At the PBE level, Ba2ScTaO6 in Amm2, orthorhombic (remark: doubtful) shows a hole effective mass m_h* harmonically averaged over directions of 1.624 mₑ. At the LDA level, wurtzite AlSb in P63mc (-2.25% biaxial strain in the (10-10) plane, other dimensions held) shows a theoretical energy gap of 0.86 eV. In the lab, unstrained AlSb (F-43m) shows a band gap of 1.63 eV (300 K, bulk). At the PBEsol level, Ge3Si3N8 in C2, monoclinic shows a static ε_r of 10.7. According to MACE-MPA-0 (machine-learned potential), TaNb3As2Bi2 in Pmm2 (+4.5% uniaxial strain along [001]) has a volume per atom of 20.6 Å³ per atom.